| Formula | Theory | Remark | Result |
|---|---|---|---|
| gas-phase reaction InMe2(OiPr) → InMe2(OH) + propene | ωB97M-V//PBE0-D3(BJ) | not checked against measurements | reaction enthalpy at 298 K 58.3 kJ/mol; Gibbs energy of reaction at 298 K and 1 bar 6 kJ/mol; Gibbs energy of reaction at 500 K and 1 bar -31 kJ/mol; Gibbs energy of reaction at 700 K and 1 bar -69 kJ/mol |
| the gas-phase reaction WOF4 → WF4 + O | RPBE//PBE0-D3(BJ) | not checked against measurements | reaction enthalpy at 298 K 709.6 kJ/mol |
| the gas-phase reaction NiHI → Ni + HI | PBE0-D3(BJ) | not checked against measurements; spin-orbit coupling is treated only roughly; a ground state's spin is unsure | reaction enthalpy at 298 K 195.0 kJ/mol; reaction entropy at 298 K and 1 bar 95 J/(mol K) |
| gas-phase reaction Al(EtCp)Cl2 → Al(CH3)Cl2 + cyclo[C(CH2)CHCHCHCH] | ωB97M-V//PBE0-D3(BJ) | not checked against measurements | reaction enthalpy at 298 K 161.4 kJ/mol |